Computed values

* the reaction MoCp(CO)2(NO)* → MoCp(CO)(NO)* + CO* on Mo(321) precovered with 1.8 (Cp) per nm², 1.67 nm² cell: harmonic transition-state theory on optB88-vdW//rev-vdW-DF2 (remark: the same calculation in rev-vdW-DF2 missed its lab check on clean surfaces' barriers; may be too fast, as any rise to the separated fragments isn't counted) common logarithm of the reaction probability per surface collision from the gas phase at 300 °C, layer blocking not included 0.0
* HI* → H* + I* on I-precovered Ru(0001) (5.9 I atoms/nm²), in-plane cell area 1.02 nm²: harmonic transition-state theory on RPBE//rev-vdW-DF2 (remark: any barrier to entering the layer is left out; the saddle is mainly another motion than the bond's breaking) common logarithm of the reaction probability per surface collision from the gas phase at 300 °C, layer blocking not included -5.5
* reaction Rh(acac)(cod)* → Rh(cyclo[CH2CH2CHCHCH2CHCHCH])(acac)* + H* on Rh(111) precovered with 5.1 H per nm², 1.57 nm² cell, acac: acetylacetonate, cod: 1,5-cyclooctadiene: harmonic transition-state theory on r2SCAN+rVV10//rev-vdW-DF2 (remark: the same calculation in rev-vdW-DF2 missed its lab check on clean surfaces' barriers; any barrier to entering the layer is left out; the slab's lower magnetic state isn't used; may be too fast, as any rise to the separated fragments isn't counted) common logarithm of the reaction probability per surface collision from the gas phase at 300 °C, layer blocking not included 0.0